Simulation summary

Formula & Space group & System & Theory & Surface energy [J/m²] \\
\hline
Cu3GeS4 & Pmn21 & (010) surface & r2SCAN+rVV10 & 0.50 \\